Calculated properties

## amorphous InGaZnO4 of low density (4.75 g/cm³), O atom (bonded to 2 Ga and 1 Zn; 2.71 Å from the defect) at an O vacancy holding one H (charge -1; as H on metal; the missing O was bonded to 1 In, 1 Ga and 1 Zn; nearest metals Zn at 1.6 Å, Ga at 2.0 Å, In at 2.5 Å, Ga at 3.2 Å and Zn at 3.7 Å)
r2SCAN meta-GGA results
remark: such values missed their lab check; a learned potential made the glass; metals trap two of the electrons, and in HSE06 such forms are almost never as stable as charge +1
quadrupole coupling C_Q of ¹⁷O: 5.57 MHz
field-gradient asymmetry η: 0.63